First-principles data

| formula | symmetry | system | functional | remark | result |
|---|---|---|---|---|---|
| gas-phase dissociative ionization e⁻ + CoCp(OH2) → CoCp + H2O⁺ + 2 e⁻ | - | - | CCSD(T)//ωB97X-D3(BJ) | not checked against measurements; some of this molecule's thresholds have a large triples correction | thermochemical threshold at 0 K 13.44 eV |
| boron phosphide (BP) | F-43m | substitutional Ca solute on the B site at a coherent (111) twin boundary, twinned by rotation, not reflection, net charge -1 | r²SCAN (VASP) | not checked against measurements; uncertain by about 0.005 eV from the potential step across the fault | dopant segregation energy at the site closest to the fault plane, taken from the side of the polar fault with the lower dopant energy, negative values meaning segregation is favored -0.028 eV; minimum segregation energy over sites near the planar fault, for the side of the polar fault on which the defect has the lower energy, negative if bound to the fault -0.475 eV |
| reaction RuCp2* → Ru(cyclo[CCHCHCHCH])(Cp)* + H* on Ru(0001) precovered with 3.8 CO per nm² | - | slab area 1.59 × 10⁻¹⁴ cm² per cell | harmonic transition-state theory on optB88-vdW//rev-vdW-DF2 | the same calculation in rev-vdW-DF2 missed its lab check on clean surfaces' barriers; may be too fast, as any rise to the separated fragments isn't counted | log10 of the forward rate coefficient in s⁻¹ at 200 °C 10.7; log10 of the forward rate coefficient in s⁻¹ at 300 °C 11.1; log10 of the forward rate coefficient in s⁻¹ at 400 °C 11.4 |
| gallium phosphide (GaP) | - | sulfur–nitrogen complex (S_P–N_P), charge 0, spin 1/2, about Cs symmetry, nucleus: Ga with 3 P at 2.34 to 2.35 Å and 1 S at 2.40 Å, 4.31 Å from the atom with the most spin | PBEsol on HSE06 geometries | this charge is never the stable one | atomic spin population (Voronoi partitioning) 0.035 electrons |
| Ni(CO)3 + H2S → NiH(SH)(CO)3 (gas phase, oxidative addition) | - | - | ωB97M-V//ωB97X-D3(BJ) | - | Eckart κ(T) for the highest transition state at T = 100 °C 1.1; Eckart κ(T) for the highest transition state at T = 200 °C 1; Eckart κ(T) for the highest transition state at T = 300 °C 1; Eckart κ(T) for the highest transition state at T = 400 °C 1 |
| SiO2(101) (α-cristobalite, 4.9 single silanols/nm²) | - | band of the O-H stretch of OH bonded to Si (one mode per cell) at the reacting site after the step O-H* + HfCp2Cl2 → O-Hf(C5H5)2Cl* + HCl, computational cell 1.6 nm² in area | GGA-PBEsol | not checked against measurements; the product may have lower forms; rough, from few k-points | IR intensity per cell summed over both in-plane directions 150 km/mol |
| (2×1)-reconstructed Si(100) surface with each dimer capped by one NH2 and one H and all NH2 on the same side of the row | - | band of the antisymmetric deformation of CH3 bonded to Si (6 modes per cell) at the reacting site after the step N-H* + SiMe3(NMe2) → N-SiMe3* + HNMe2, computational cell 1.2 nm² in area | r²SCAN+rVV10 | not checked against measurements; the product may have lower forms | infrared intensity per cell for polarization perpendicular to the surface 8.5 km/mol |
| bond-breaking step that turns adsorbed CHCHCHCHCHC into adsorbed CHCCHCHCHC plus hydrogen adatom on Al/Ru-terminated RuAl(110) | - | - | optB88-vdW//rev-vdW-DF2 | not checked against measurements | reaction energy for separately adsorbed reactants and products -0.61 eV |
| intermediate of the gas-phase ligand exchange Co(Me-amd)2 + BH3 → CoH(Me-amd) + BH2N(C(CH3)(NCH3))(CH3) | - | quartet, with both the old and the new bonds; Me-amd: N,N'-dimethylacetamidinate | ωB97X-D3(BJ) | - | entropy change from the isolated reactants at 298 K and 1 bar -169.7 J/(mol K); length of the additional Co-B bond between the two reactants 2.21 Å; Co-B Mayer bond order (extra bond between the reactants) 0.37; length of the additional Co-H bond between the two reactants 1.85 Å; Co-H Mayer bond order (extra bond between the reactants) 0.28; Hirshfeld charge of the first reactant fragment 0.22 e |
| wurtzite AlN | P63mc | Ge on Al's site next to a vacancy of N, charge -3, spin 1/2, about Cs symmetry, nucleus: N with 4 Al at 1.80 to 2.14 Å, 3.0 Å from the atom with the most spin | HSE | - | net p-electron spin within the atom's projector augmented-wave sphere 0.013 electrons |
| 4H-silicon carbide | - | copper replacing silicon, polytype 4H, h site of the Si sublattice, defect charge -2, spin moment 1 μ_B | GGA-PBEsol | rough, as its electronic state depends on the k-points; sensitive to a small gap between the defect's levels | smallest eigenvalue of the on-site force-constant matrix of Cu 8.1 eV/Å²; on-site IFC of Cu (intermediate axis) 10.9 eV/Å²; Cu self-force constant along the stiffest principal axis 11.3 eV/Å² |
| F-transfer step from adsorbed AlHF2 to the Ir(111) surface, AlHF2* → AlHF* + F* | - | - | harmonic transition-state theory on rev-vdW-DF2 | this method missed its lab check on barriers; a bond is so stretched that an adsorbate may be little more than its pieces; no saddle was found on the path | log10 of the forward rate coefficient in s⁻¹ at 200 °C 1.2; log10 of the forward rate coefficient in s⁻¹ at 300 °C 3.3; log10 of the forward rate coefficient in s⁻¹ at 400 °C 4.9 |
| Mo(321) surface reaction Mo(cyclo[CCHCHCHCHCH])* → Mo* + cyclo[CCHCHCHCHCH]* in the presence of 7.2 C per nm² | - | slab area 1.11 × 10⁻¹⁴ cm² per cell | RPBE//rev-vdW-DF2 | the surface itself rearranges; the layer rearranges into a higher form than its reference, and a lower one may exist; the barrier may be far too high, as the path may not begin at the reactant's lowest pose | activation energy from the adsorbed reactant 1.37 eV |
| Ta(NtBu)(NEt2)3 adsorbed on hydroxylated β-Ga2O3(010), with 5.8 terminal OH and 5.8 bridging OH per nm² | - | non-dissociative adsorption, θ = 0.49 nm⁻² | r²SCAN+rVV10 | at best metastable, as a reacted form is lower in r2SCAN+rVV10 | Q_Bader(adsorbate), net 0.06 e; change in vacuum level on adsorption -0.06 eV |
| Ta(CH3OH)(CH3O)4(NH2) adsorbed on N-terminated ε-TaN(10-11) | - | - | rev-vdW-DF2 | some starts fell apart, so it may be short-lived | minimum bond length from adsorbed-species tantalum to surface nitrogen 2.25 Å; nearest-neighbor distance from adsorbate Ta to surface Ta 3.04 Å; minimum bond length from adsorbed-species oxygen to surface tantalum 2.01 Å; minimum bond length from adsorbed-species nitrogen to surface tantalum 2.17 Å; longest Ta-O bond length in the adsorbate 2.40 Å; longest C-O bond length in the adsorbate 1.44 Å |
| Ru2Al3 | I4/mmm | Os2Al3-type structure, in tension along [110], other stresses relaxed | RPBE | past the first instability in r2SCAN | σ_true at 25% tensile strain 29.3 GPa; σ_true at 27.5% tensile strain 29.2 GPa; σ_true at 30% tensile strain 28.8 GPa; σ_true at 32.5% tensile strain 28.2 GPa |
| Si dangling bond backed by two O and one Si near the SiO2/Si(111) interface | - | 1.4 Å into the amorphous SiO2 from interface 1, total charge 0, reaction: Si• + HCl → Si-Cl + H | HISS | one path at one site in one model; the released atom ends up bonded, not free; an end point may not be fully relaxed; the path dips below its start; not checked against measurements | energy of the final state relative to the initial state -1.34 eV |
| disilicon dinitride oxide (Si2N2O) | Cmc2_1 | manganese replacing silicon, charge -1, spin 2, about C1 symmetry, nucleus: Si with 1 O at 1.64 Å and 3 N at 1.68 to 1.74 Å, 3.0 Å from the atom with the most spin | r²SCAN on HSE06 geometries | - | atomic spin population (Voronoi partitioning) 0.011 electrons |
| In-Ga-O in the amorphous phase (In:Ga at. ratio 2:1) | - | In atom (bonded to 5 O; to 6 O without the defect; 3.65 Å from the defect) at an O vacancy holding one H (charge +1; as H on metal; the missing O was bonded to 2 In and 2 Ga; nearest metals Ga at 1.8 Å, Ga at 2.6 Å, In at 2.7 Å, Ga at 3.5 Å and Ga at 3.5 Å) | r²SCAN | not checked against measurements; a learned potential made the glass; includes a lasting rearrangement of the glass; without the cell's charged background, about 0.2 eV higher per unit of positive charge; with the core hole its sign may differ | In 1s XPS binding energy shift (initial-state approximation) referenced to the mean of all In sites in the defect-free film 0.26 eV; defect-induced initial-state shift in the In 1s binding energy of the same atom 0.00 eV |
| baddeleyite (zirconia) | - | barium replacing zirconium, charge -1, spin 1/2, about C1 symmetry, nucleus: Zr with 7 O at 2.01 to 2.74 Å, 2.74 Å from the atom with the most spin | HSE | this charge is never the stable one; the isotropic part is numerically unsure by about 3 MHz; the isotropic part lacks core polarization | ⁹¹Zr hyperfine interaction tensor eigenvalue closest to zero 9.41 MHz; intermediate-magnitude principal value of the ⁹¹Zr hyperfine tensor 9.93 MHz; ⁹¹Zr hyperfine interaction tensor eigenvalue of greatest magnitude 10.6 MHz |
| amorphous In-Ga-Zn oxide (In:Ga:Zn = 1:3:6) | - | O atom (bonded to 1 In, 1 Ga and 1 Zn at 1.82 to 2.17 Å), defect-free, quenched sample 8 | r²SCAN with semicore states | such values missed their lab check; a learned potential made the glass | ¹⁷O C_Q 5.39 MHz |
| CH2CHCHN(CH2)CH2 adsorbed on Si-terminated NiSi2(111) precovered with 7.8 O per nm² | - | 1.15 nm² cell | rev-vdW-DF2 | the surface itself rearranges; the layer rearranges into a lower form than its reference; an adsorbed state may be short-lived; the search may have missed a lower arrangement of the layer; may include a further rebuilding of the surface | minimum bond length from adsorbed-species carbon to surface silicon 1.92 Å; maximum C–C bond distance in the adsorbate 1.54 Å; longest C-N bond length in the adsorbate 1.47 Å |
| a-SiO2 (1 OH per 6 Si, Si36O75H6 supercell) | - | reaction Si-OH + HBr → Si-Br + H2O of one molecule with one Si-OH bond, breaking one 1.62 Å bond picked to give a low-energy product, where the target Si has 4 bonds to O and the outgoing O has 1 to H and 1 to Si, meeting at 118° | rev-vdW-DF2 on r²SCAN+rVV10 geometries | not checked against measurements; the glass is a bond-switching model | energy of the pre-reaction complex relative to the gas-phase molecule and the bare glass -0.55 eV |
| reaction SiH2Cl2* → SiH2Cl* + Cl* on Si-terminated MnP-type RhSi(011) (axes b < a < c) precovered with 4.4 PF3 per nm² | - | slab area 1.58 × 10⁻¹⁴ cm² per cell | harmonic transition-state theory on optB88-vdW//rev-vdW-DF2 | the same calculation in rev-vdW-DF2 missed its lab check on clean surfaces' barriers | log10 of the forward rate coefficient in s⁻¹ at 200 °C -4.4; log10 of the forward rate coefficient in s⁻¹ at 300 °C -1.7; log10 of the forward rate coefficient in s⁻¹ at 400 °C 0.2; common logarithm of the rate constant of the back reaction in s⁻¹ per site, at 300 °C and unit coverages -2.8; log10 of the reactive sticking coefficient at 300 °C, neglecting site blocking by the layer -13.8 |